Simulation summary

DFT-r2SCAN gives the (10-10) surface of Hf2ZrMo3N6 (#189) (13.2 Å film) a DOS within ~0.2 eV of EF of 0.376 states/eV per atom.
DFT-PBEsol predicts that the (101) surface of Pd5Cu4 (#139) (13.4 Å film) has a DOS within ~0.2 eV of EF of 0.921 states/eV per atom.
DFT-r2SCAN predicts that a (100) film of Ca2AlF8 (about 13 Å thick (on the ordered crystal's own axes), with Ba for the outermost Ca) (remark: doubtful: the cells may differ in a second way, such as a distortion that only some of them made, so their differences needn't come from the stated change) has a DOS within ~0.2 eV of EF of 0.914 states/eV per atom.
DFT-r2SCAN gives the (10-10) surface of TiTaC2 (#164) (8.9 Å film) a DOS within ~0.2 eV of EF of 0.269 states/eV per atom.